Computed values

Calculations on ZnTe (111) [F-43m, no. 216] (asymmetric 21.2 Å slab cleaved across an interlayer gap of 2.65 Å to expose zinc and tellurium faces, positions optimized in the 1×1 cell, tellurium face, Te atom nearest the vacuum) with r2SCAN (remark: may depend on the slab's thickness) yield an atomic displacement along the outward surface normal from the bulk-truncated position of 0.11 Å, a lateral displacement relative to the bulk-terminated position of 0.02 Å, a partial charge from Bader analysis of -0.47 e and a shortest tellurium-zinc distance of 2.65 Å.

Calculations on an O atom (bonded to 3 Ti of the surface) of reacted acetylacetone (enol) (split into C5H7O (on Ti), O (on Ti) and H (on Ti)) on bare Ti(0001) (coverage 0.84 per nm²) with RPBE ΔSCF on r²SCAN+rVV10 geometries (remark: its lab check passed, but had no case like this; other products may be lower) yield an O 1s BE (vs. EF, one-point calibration to experiment) of 530.21 eV.

With r²SCAN+rVV10, we obtain for a single Pt adatom on bare InAs(110) (remark: probably depends on the cell's size) a nearest-neighbor As distance at the saddle point of the minimum-barrier hop of 2.49 Å, a height above the topmost atom of the clean surface at the saddle point of the lowest-barrier hop of -0.49 Å, a Bader charge at the transition state for the most favourable hop of -0.58 e and a magnitude of the adatom's Hirshfeld spin moment at the transition state of the lowest-barrier hop of 0.00 μ_B.

Calculations on a surface W atom (bonded to H and 10 W; level with the adsorbate-free surface's top heavy atom; one of 2 alike) beside reacted HI (split into I (on W) and H (on W)) on pristine W(110) (adsorption density 0.88 nm⁻²) with r²SCAN ΔSCF on r²SCAN+rVV10 geometries (remark: its lab check passed, but had no case like this; other products may be lower) yield a W 4f7/2 BE (vs. EF, one-point calibration to experiment) of 31.20 eV, a XPS chemical shift of W 4f7/2 from the substrate component of -0.19 eV, an initial-state contribution to the substrate-referenced tungsten 4f7/2 binding-energy shift of -0.05 eV and a final-state relaxation term in BE(W 4f7/2) − BE(substrate W 4f7/2) of -0.14 eV.

With PBE0-D3(BJ)//ωB97X-D3(BJ), we obtain for the gas-phase protolysis MoH2(EtCp)2 + N2H4 → MoH2(NH2NH)(EtCp) + EtCpH (EtCpH: 1-ethylcyclopentadiene) (remark: the same calculation in ωB97M-V missed its lab check on transition metals' reaction enthalpies) a ΔrH(298 K) of 148.2 kJ/mol.

With r²SCAN-D4/SMD//B3LYP-D4, we obtain for the reaction of the HF2⁻ anion with GaCl2(H2O)–OGa(OH)2(H2O) (model compound for Ga2O3) that cleaves the Ga–O linkage in water (3 additional explicit water molecules, 1 M etchant, alternative to the lowest pathway found, incoming group binds to the metal first) (remark: this method missed its lab check; the metal has fewer neighbors than in many solids, so may react far more easily than its film; the metal may hold too few waters; ωB97M-V's barriers on metals are below measured ones; forms with a further bridge, which can be much lower, were left out) a Gibbs free energy barrier at 25 °C (largest rise from the reactants or any preceding minimum) of 36.2 kJ/mol.

With harmonic transition-state theory on rev-vdW-DF2, we obtain for the reaction NH3* → NH2* + H* on Mo(110) precovered with 1.8 CH2CHCHCH2 per nm² (1.12 nm² cell) (remark: this method missed its lab check on clean surfaces' barriers; the layer has a lower arrangement that the search missed; any barrier to entering the layer is left out) a log10 of the reactive sticking coefficient at 300 °C, neglecting site blocking by the layer of -0.4.

With LAK with a full core hole on r²SCAN geometries, we obtain for an O atom (neighbours Zn at 1.90 Å (which has 4 O), Zn at 1.91 Å (4 O), Zn at 1.93 Å (4 O)) in amorphous GaZnO_x (Ga/Zn = 1/1) (quenched sample no. 6, free of defects, convolved with a 1 eV broadening function, energies calibrated on the observed peak of ZnO) (remark: such values missed their lab check; a learned potential made the glass) an O K-edge XAS peak position (5th of 5 peaks) of 545.9 eV.